Computed values

When La11AgAl6B60 (P4/mmm, tetragonal) is calculated with r²SCAN, the compression modulus is 156 GPa. When CsMg4Sb2O6F7 (P312) is calculated with r²SCAN, the compression modulus is 74 GPa. When Ni4O3 (P2/m, monoclinic) is calculated with r²SCAN, the compression modulus is 186 GPa. When Li12HgCd5S12 (P-42m, tetragonal) is calculated with r²SCAN+rVV10, the compression modulus is 51 GPa. We ran r²SCAN+rVV10 on Li2PaCl6 (P-31c, trigonal) and found that its compression modulus is 25 GPa. When AuTlSb (Pna21) is calculated with r²SCAN+rVV10, the compression modulus is 62 GPa. We ran PBEsol on ordered Ge0.5Si0.5O2 (C222_1, orthorhombic) and found that its compression modulus is 17 GPa. When vasilite (Pd16S7) is calculated with PBEsol, the compression modulus is 162 GPa. We ran r²SCAN on Sc2Hf3ZrC4N2 (Pmma, orthorhombic) and found that its compression modulus is 231 GPa. We ran r²SCAN+rVV10 on K3SnPo3 (P2_1/c, monoclinic) and found that its compression modulus is 15 GPa. We ran r²SCAN+rVV10 on InGa2AlO6 (Pna2_1, orthorhombic) and found that its compression modulus is 187 GPa. When CaTe2O5 (P2_1/c, monoclinic) is calculated with r²SCAN, the compression modulus is 32 GPa. We ran r²SCAN+rVV10 on D019 MgCd3 (P63/mmc) and found that its compression modulus is 58 GPa. Measurements on it find a bulk modulus of 40.1 GPa (Voigt average from measured stiffnesses). We ran r²SCAN on Ca2Al2O5 (Pbam) and found that its compression modulus is 151 GPa. We ran PBEsol on BaCoGa6 (P4/mmm, tetragonal) and found that its compression modulus is 75 GPa. When Ni10O9 (R-3m, rhombohedral) is calculated with r²SCAN, the compression modulus is 205 GPa.